DFT results

| Formula | System | Theory | Remark | Result |
|---|---|---|---|---|
| gaseous RhCp(CO) | name: carbonyl(cyclopentadienyl)rhodium | r²SCAN-D4//ωB97X-D3(BJ) | a ground state's spin is unsure | relative electronic energy of the triplet (singlet = 0) -0.03 eV |
| the gas-phase dissociative electron attachment e⁻ + GaH2(SiMe3) → GaH(SiMe3) + H⁻ | - | CCSD(T)//ωB97X-D3(BJ) | not checked against measurements | 0 K thermochemical threshold energy 2.60 eV |
| SiF2CH3 adsorbed on CsCl-type RuSi(110) with Ru/Si termination | - | RPBE//rev-vdW-DF2 | the same calculation in rev-vdW-DF2 missed its lab check | formation energy (gas-phase reference states: CH4, SiH4, HF, H2) -2.37 eV |
| the reaction CH4* → CH3* + H* on Co/Si-terminated CoSi(100) | - | harmonic transition-state theory on RPBE//rev-vdW-DF2 | the reactant is unbound in this method, so this means little | log10(kf/s⁻¹) at 200 °C 3.7; log10(kf/s⁻¹) at 300 °C 5.0; log10(kf/s⁻¹) at 400 °C 5.9 |
| F-doped SnO2 (P42/mnm, 3.12% of O sites substituted, 1.7×10²¹ cm⁻³) | periodic neutral impurities, r2SCAN lattice of the undoped host, spin-orbit coupling neglected | LAK on r²SCAN geometries | the same calculation in HSE06 missed its lab check | theoretical ΔEg on doping (host-like band edges) -0.084 eV |
| α-cristobalite SiO2(101) with 4.9 single Si-OH groups per nm² | reaction O-WF5* + NH3 → O-WF4(NH2)* + HF (co-reactant's ligand exchange; following O-H* + WF6 → O-WF5* + HF; the grafted W is bonded to one O of the surface), surface supercell of 1.63 nm² | transition-state theory on rev-vdW-DF2//r²SCAN+rVV10 | r2SCAN+rVV10 missed its lab check on barriers; a higher saddle may lie on the way; a lower path may exist; the products lie above the transition state | log10 of the rate in s⁻¹ per unoccupied site for gas-phase reactant at 1 Torr crossing the barrier at 100 °C -4.0; log10 of the rate in s⁻¹ per unoccupied site for gas-phase reactant at 1 Torr crossing the barrier at 200 °C -2.9; log10 of the rate in s⁻¹ per unoccupied site for gas-phase reactant at 1 Torr crossing the barrier at 300 °C -2.3; log10 of the rate in s⁻¹ per unoccupied site for gas-phase reactant at 1 Torr crossing the barrier at 400 °C -1.8; log10[k(100 °C)/s⁻¹], starting from the adsorbed state 0.4; log10[k(200 °C)/s⁻¹], starting from the adsorbed state 3.0 |
| interstitial O in amorphous In-Ga-Zn-O with an In:Ga:Zn atomic ratio of 5:1:6 | at a site where it rests at charge 0 as a peroxide ion, with O bonded to In at 2.24 Å, In at 2.31 Å, Zn at 2.42 Å, and O bonded to In at 2.20 Å, In at 2.31 Å, In at 2.35 Å | HSE | a learned potential made the glass; not checked against measurements, and a related check on crystals missed; a single hole may be bound too weakly; one site in one model | effective U parameter (correlation energy) -1.23 eV |
| clean C54 TiSi2(001) surface | surface Ti atom (bonded to H and 8 Si; 0.1 Å above the adsorbate-free surface's top heavy atom) beside intact adsorbed SiH4, surface coverage 0.64 nm⁻² | PBEsol ΔSCF on r²SCAN+rVV10 geometries | its lab check passed, but had no case like this; the thin slab distorts; the surface is metastable, as it has a lower form | Ti 2p3/2 BE shift from the substrate signal 0.53 eV |
| LaIrSi-type BaPtAs | crystal structure from r2SCAN | LAK + Boltzmann transport with a constant mean free path | not checked against measurements; without dispersion, so weakly bound layers or chains may lie too far apart | transverse ordinary magnetoresistance Δρ/ρ0 (three-axis mean, B × mean free path = 100 T·nm) 3.1 %; transverse ordinary magnetoresistance Δρ/ρ0 (three-axis mean, B × mean free path = 1000 T·nm) 160 %; longitudinal orbital magnetoresistance Δρ/ρ at Bℓ = 100 T nm, averaged over three axes 0.57 %; longitudinal orbital magnetoresistance Δρ/ρ at Bℓ = 1000 T nm, averaged over three axes 7.0 % |
| hydrogenated amorphous SiCN with 39 atomic percent hydrogen (simulated as Si36N22C28H54) | reaction Si-CH3 + NH3 → Si-NH2 + CH4 of one molecule with one Si-CH3 bond, at the top of the barrier for cleaving one typical 1.87 Å bond between the attacked Si center with 1 N and 3 C ligands and a leaving C connected to 3 H and 1 Si at 105, 113 and 116 degrees to that bond | r²SCAN+rVV10 | the glass is a bond-switching model | net charge on the attacked Si by Bader partitioning 2.88 e; Bader effective charge of the departing C atom -0.44 e; Bader charge of the nitrogen from the molecule -1.58 e; Bader charge of the transferred hydrogen 0.50 e |
| amorphous Al2O3 with 7.2×10¹⁴ OH/cm² | MoO2Cl2 adsorbed on a full inhibitor layer of hexamethyldisilazane (bound by SiMe3(NHSiMe3) + H* → SiC3H9* + SiC3H11N; 2.7 per nm²), supercell area of 1.11 nm² | rev-vdW-DF2//r²SCAN+rVV10 | not checked against measurements; one patch of a glass that a learned potential made; the slab has a lower form | non-dissociative adsorption energy (negative if bound) -0.38 eV |
| free-standing rs-MgO(100) (bulk space group Fm-3m, thickness of 8 cation layers) | cell: 2×2, cell area: 35 Å², H2O uptake: 4 per face per cell | one-shot HSE06 on r²SCAN+rVV10 orbitals and geometries | this method missed its lab check; sensitive to the arrangement of H; the k-mesh can miss a band edge | ionization energy (IE) from the bulk VBM to the mean vacuum level of the two faces 5.76 eV |